Simulation summary

At the HSE06 on r²SCAN geometries level, an In atom (bonded to 5 O at 2.02 to 2.26 Å) (the higher in coupling of 2 such) in amorphous InGaZnO4 cooled from the melt at 3 K/ps (undefected host, quenched structure no. 5) (remark: such values missed their lab check, which had only other elements; a learned potential made the glass; the sign means little, as η is near 1) shows a ¹¹⁵In NQCC (C_Q) of 204 MHz.